At the LDA level, β-quartz silicon(IV) oxide shows an energy relative to the C2/c structure of 48.25 meV/atom.